DFT results

HSE06 gives a complex of a Ca-on-Al substitution and a Hf-on-Al substitution (CaAl–HfAl) in wurtzite aluminum nitride (charge -1, spin 1/2, about C1 symmetry, nucleus: Al with 4 N at 1.80 to 1.91 Å, 5.44 Å from the atom with the most spin) (remark: the isotropic part lacks core polarization) a ²⁷Al isotropic hyperfine coupling constant of 29.5 MHz and an axial part b of the aluminum-27 hyperfine interaction (A∥ = A_iso + 2b) of 1.20 MHz.